Simulation summary

r²SCAN gives SmYGe2 (P21/m, #11) (remark: 4f moments left out) a net magnetization of 0.00 μB/atom. HSE06 gives thortveitite-type magnesium pyroarsenate a calculated min. direct gap of 5.52 eV and a bandgap calculated with spin–orbit coupling (SOC) of 5.52 eV. r²SCAN gives a neutral indium vacancy (V_{In}) in Zr3Pt3In2Sb (Imm2, #44) (indium-rich environment) a ΔEf of 2.91 eV. a hydrogen-like model (on r²SCAN's band mass) gives a carbon substitutional on nitrogen (C_{N}) in Zn3Ga7Ge3N13 (P63, #173) (remark: a hydrogen-like estimate) a dopant acceptor ionisation energy from the valence-band edge of 0.13 eV and a deepest defect transition level, from the nearer of the VBM and CBM of 0.13 eV. r²SCAN gives a neutral Ag vacancy in AgInSnSe2S2 (Imma) (Ag-rich) a ΔEf of 1.32 eV. r²SCAN gives RhPO4 (Cmcm) a bulk modulus B0 of 142 GPa. r²SCAN+rVV10 predicts that zinc-blende cadmium telluride(331) surface (F-43m, #216) (remark: may be polar) has a surface energy σ of 0.49 J/m^2. r²SCAN gives K2SnCl3F (Cc) a heat of formation of -2.03 eV per atom. r²SCAN predicts that a neutral carbon vacancy (V_{C}) in Hf2TiNb4C5 (C2/m, #12) has a net magnetic moment of the vacancy supercell relative to the pristine supercell of 0.00 μB. r²SCAN predicts that Nb7C6 (C2/m, #12) has a heat of formation of -0.69 eV per atom. HISS gives Lu2Zn6Th2O6S7 (P-4m2, #115) a HISS-predicted energy gap of 4.00 eV and an offset of the lowest direct gap above the band gap calculated with HISS of 0.03 eV. r²SCAN predicts that Al4BiSb3 (I-42m, #121) has a cell volume per atom of 30.1 Å³/atom. r²SCAN+rVV10 predicts that CsGe8Nb32Te32 (P4/m, #83) has a shear modulus G of 12 GPa and a Young's modulus of 32 GPa. r²SCAN predicts that NiPt2Si3 (P212121, #19) has a bulk modulus B0 of 187 GPa. r²SCAN+DMFT at 600 K with a fixed double counting, paramagnetic predicts that Fe3Zn (P42/mcm, #132) (double counting: fixed, kelvin: 600) has an Eg (DMFT, paramagnetic) of 0.0 eV. r²SCAN gives Li2WO4·H2O (Pna21) a bulk modulus B0 of 28 GPa. r²SCAN gives Mn4Rh3Te4 (P-43m, #215) a cell volume per atom of 20.4 Å³/atom. HSE06 predicts that RaBa(O2)2 (P4/nmm, #129) has a calculated bandgap energy of 3.92 eV. r²SCAN predicts that ordered Ge0.875Si0.125 (R3m, #160) has an ion-clamped dielectric constant (r²SCAN) of 15.89. r²SCAN+rVV10 gives ordered K0.5Na0.5H2N3O9 (P1, #1) a heat of formation of -0.68 eV per atom. r²SCAN gives Ac5RuS4 (C2/m, #12) a shear modulus G of 31 GPa and a Young's modulus of 80 GPa. r²SCAN gives Ti2Cd3Al (Cmcm, #63) a net magnetization of 0.00 μB/atom. r²SCAN+D4 predicts that Si3SbAs3 (C2/m, #12) has a shear modulus G of 20 GPa and a Young's modulus of 48 GPa. r²SCAN predicts that ScH2Cl(0001) surface (P-3m1, #164) has an ionization potential (IP) of 4.46 eV. r²SCAN predicts that Be15Al4O21 (P31m) has a net magnetization of 0.00 μB/atom. r²SCAN+rVV10 predicts that Ba5Sb4Te3 (C2/m, #12) has a cell volume per atom of 41.0 Å³/atom. r²SCAN gives MgSe2 (Pnnm) a volumetric mass density of 4.36 g/cm^3, a ΔE vs. competing phases of 40 meV per atom and a cohesive energy Ec of 3.21 eV per atom. r²SCAN predicts that TiSi17N24 (Pm, #6) has a net magnetization of 0.00 μB/atom. r²SCAN+U gives LaBiMgGeO6 (R3) a bulk modulus B0 of 142 GPa. r²SCAN predicts that Ni3CoO6 (P-1, #2) has a heat of formation of -1.14 eV per atom. r²SCAN predicts that NaLi17O9 (Imm2, #44) has a cell volume per atom of 8.4 Å³/atom. r²SCAN predicts that YTiSi (P4/nmm, #129) has a bulk modulus B0 of 93 GPa.